r²SCAN+SOC gives tetragonal WV₂ZrN₂ [I4̄m2] a density of states N(E) averaged over approximately E_F ± 0.4 eV of 0.473 states/eV per atom.
r²SCAN+rVV10 predicts that PdAuAl2 [P4/mmm] has a density of states N(E) averaged over approximately E_F ± 0.4 eV of 0.225 states/eV per atom.